Simulation summary

DFT-r2SCAN gives H on O's site in a stack of monoclinic HfO2(001) between Ti3AlC(001) electrodes (1.6 Å from the electrode's outer plane at interface 1, at a site bonded to 2 Hf + 1 Ti, 7.5×10¹³ per cm²) (remark: one site in one model; far spins add noise; not checked against measurements) a formation energy with the electron reservoir at the electrode Fermi level and H₂ and O₂ molecules as the atomic reservoirs of 4.65 eV.
PBE0-D3(BJ) predicts that the gas-phase reaction Si2Cl6 → Si(SiCl3)Cl2 + Cl has a bond dissociation enthalpy (BDE) at 298 K of 436.8 kJ/mol and an entropy change of the reaction at 298 K and 1 bar of 158 J/(mol K).
r2SCAN with HSE06 band edges gives a Re substitutional on Si in beta-Si₃N₄ (#176) an E_ZPL (electron capture, initial charge +1) of 3.43 eV, a Franck–Condon shift for electron capture at charge +1 of 0.56 eV, an average phonon energy for electron capture in charge state +1 of 104 meV, a lower limit of the Huang-Rhys parameter for electron capture at q = +1 of 5.4, a classical activation energy for non-radiative electron capture by a centre of charge +1 of 3.66 eV and an emission linewidth at 300 K for electron capture by the +1 charge state of 0.58 eV.
scalar-relativistic PBE0 gives an isolated pair of neutral N and Ru atoms (lowest electronic state found, relative to the separate atoms) (remark: not checked against measurements) a pair potential V(r) at r = 0.45 Å of 846.1 eV, a pair potential V(r) at r = 0.5 Å of 628.1 eV, a pair potential V(r) at r = 0.6 Å of 351.2 eV, a pair potential V(r) at r = 0.7 Å of 191.1 eV, a pair potential V(r) at r = 0.8 Å of 102.2 eV and a pair potential V(r) at r = 0.9 Å of 53.71 eV.
HSE06 on r2SCAN geometries gives an O atom (bonded to 2 In and 1 Zn; 2.92 Å from the defect) at an O vacancy holding one H (charge +1; as H on metal; the missing O was bonded to 1 In, 1 Ga and 2 Zn; nearest metals Ga at 1.7 Å, Zn at 2.1 Å, In at 2.5 Å, Zn at 2.8 Å and Zn at 3.5 Å) in amorphous phase of In-Ga-Zn-O with 4:2:3 cation stoichiometry (remark: such values missed their lab check; a learned potential made the glass) a C_Q (e²qQ/h) of ¹⁷O of 4.90 MHz.
DFT-r2SCAN gives As on N's site next to P on N's site in wurtzite GaN (P63mc) (charge +2, C1 symmetry, local vibrational mode: the highest of 2, in a phonon gap) a KE(defect P)/KE(mode) of 0.74, a squared amplitude of the normalised mass-weighted eigenvector on a Ga atom 2.25 Å from the defect P, larger of 2 such values of 0.13, a fraction of the mode's kinetic energy on a Ga atom 2.25 Å from the defect's P atom (smaller fraction of 2 such atoms) of 0.04, a fraction of the mode's kinetic energy on a Ga atom 2.26 Å from the defect's P atom of 0.03 and a polar angle θ of the displacement relative to c (defect P) of 62 degrees.
HSE06 ΔSCF gives a C atom (bonded to 1 O at 1.49 Å and 3 Si at 1.86 to 1.95 Å; 0.7 Å into the 4H-SiC from the interface at the C face (000-1) of 4H-SiC) in a stack of SiO₂ on polar 4H-SiC surfaces (remark: atoms' shifts narrowly missed their lab check; one small model of the interface) a ΔBE(C 1s) vs. the 4H-SiC interior mean of 1.72 eV.
DFT-r2SCAN gives an O vacancy in amorphous In-Ga oxide (In:Ga = 1:1) (mean over O sites bonded to 4 In) (remark: a learned potential made the glass; not checked against measurements) an energy referenced to the average over O sites, charge +2 of -0.09 eV.
r2SCAN+rVV10 gives polar orthorhombic (Pca21) ZrO₂ with Sc on 6.25% of the cation sites and compensating vacancies on 1.56% of the O sites (on a (001) polar-phase template at +3% epitaxial strain, in its own energetically favored orientation, one Zr₃₀Sc₂O₆₃ quasirandom configuration) a mean Bader charge on Sc atoms of 2.12 e, a mean Bader charge on Zr atoms of 2.69 e and a mean Bader charge on O atoms of -1.35 e.
transition-state theory on HSE06-D3(BJ)//r2SCAN+rVV10 predicts that the reaction O-H* + SiH3Cl → O-SiH2Cl* + H2 on amorphous SiO₂ with 4.1 OH/nm² (supercell area 1.45 nm², p_gas = 10 Pa) (remark: r2SCAN+rVV10 missed its lab check on sticking probabilities; one patch of a glass that a learned potential made; the slab has a lower form; with estimated vibrations) has a lg(r_net / s⁻¹) per site, competing pathways excluded, T = 150 °C of -7.5, a lg(r_net / s⁻¹) per site, competing pathways excluded, T = 250 °C of -5.9, a lg(r_net / s⁻¹) per site, competing pathways excluded, T = 350 °C of -4.9 and a lg(r_net / s⁻¹) per site, competing pathways excluded, T = 450 °C of -4.1.
r2SCAN+rVV10 gives a full inhibitor layer of (dimethylamino)trimethylsilane (bound by SiMe3(NMe2) + H* → SiC3H9* + C2H7N) on OH-terminated a-WO₃ (4.1 OH/nm²) as a model for tungsten native oxide (A = 1.46 nm², θ = 2.7 molecules nm⁻²) (remark: one patch of a glass that a learned potential made; sensitive to the site) a highest occupied state of the slab referenced to the vacuum level of -6.74 eV and a LUMO energy of the slab relative to the vacuum level of -4.07 eV.
transition-state theory on r2SCAN+rVV10 (no better than guessing on published processes) predicts that the initial uptake of methoxo(methyl)bis(methylcyclopentadienyl)hafnium with no inhibitor on bare Cu(111) versus AlN(0001), with NH2 on three in four of the top Al atoms and NH3 on the rest (precursor at 10 Pa) (remark: this method missed its lab check on sticking probabilities; first steps on ideal surfaces, not a film's selectivity; the limits are for a further step that takes 1 s or no time; this approach missed its lab check on selectivity; uptake on AlN is rough; uptake on Cu(111) may be too high) has a lower bound on the base-10 logarithm of the uptake rate on Cu(111) relative to AlN at 150 °C of 17.4, a lower bound on the base-10 logarithm of the uptake rate on Cu(111) relative to AlN at 250 °C of 13.7, a lower bound on the base-10 logarithm of the uptake rate on Cu(111) relative to AlN at 350 °C of 11.5, a maximum log10 ratio of uptake rates, Cu(111) over AlN, at 150 °C (upper bound) of 22.6, a maximum log10 ratio of uptake rates, Cu(111) over AlN, at 250 °C (upper bound) of 18.7 and a maximum log10 ratio of uptake rates, Cu(111) over AlN, at 350 °C (upper bound) of 15.7.
DFT-r2SCAN predicts that an O atom (bonded to 4 In; 2.64 Å from the defect) at interstitial H (charge -1; as a hydroxyl; nearest metals In at 2.5 Å, In at 2.6 Å, In at 2.8 Å, In at 2.8 Å and Zn at 3.4 Å) in amorphous In-Ga-Zn oxide (In:Ga:Zn = 10:1:1) (remark: such values missed their lab check; a learned potential made the glass; it may ionize in a larger cell; metals trap two of the electrons, and in HSE06 such forms are almost never as stable as charge +1) has a C_Q (e²qQ/h) of ¹⁷O of 1.32 MHz and an asymmetry parameter η of the electric field gradient tensor of 0.70.
PBEsol (partly with r2SCAN force constants) + T-matrix and Boltzmann transport predicts that a Zr substitutional on Al in zinc-blende AlP (defect charge +1, carrier-phonon scattering not included) (remark: the same calculation in r2SCAN missed its lab check on dopants that give free carriers; the defect's scattering is probably a little low; from a small supercell, whose images affect the defect strongly) has a defect concentration n_d that lowers κ_L by 10% at 300 K of 2.2e+18 cm⁻³ and a defect concentration n_d that lowers κ_L by 50% at 300 K of 6.5e+19 cm⁻³.
transition-state theory on ωB97M-V//r2SCAN+rVV10 predicts that the reaction O-H* + MoO2Cl2 → O-MoO2Cl* + HCl at a full inhibitor layer of acetylacetone (enol) (bound by Hacac + OH* → C5H7O2* + H2O; 3.0 per nm²) on hydroxylated monoclinic ZrO₂(-111) with 4.5 bridging OH nm⁻² (supercell area 1.33 nm², p_gas = 10 Pa) (remark: not checked against measurements; with estimated vibrations) has a lg(r_net / s⁻¹) per site, competing pathways excluded, T = 250 °C of -4.5, a lg(r_net / s⁻¹) per site, competing pathways excluded, T = 400 °C of -3.8 and a lg(r_net / s⁻¹) per site, competing pathways excluded, T = 550 °C of -3.4.
binary-encounter-Bethe (BEB) theory on Hartree-Fock orbitals with an ωB97M-V threshold predicts that gaseous TaH2 (name: tantalum dihydride) (remark: not checked against measurements; Hartree-Fock's electronic state may differ from DFT's; a ground state's spin is unsure) has a total ionization cross section at an incident electron energy of 50 eV of 7.18 Å², a total ionization cross section at an incident electron energy of 70 eV of 7.08 Å², a total ionization cross section at an incident electron energy of 100 eV of 6.54 Å², a total ionization cross section at an incident electron energy of 200 eV of 4.89 Å², a total ionization cross section at an incident electron energy of 500 eV of 2.76 Å² and a total ionization cross section at an incident electron energy of 1000 eV of 1.65 Å².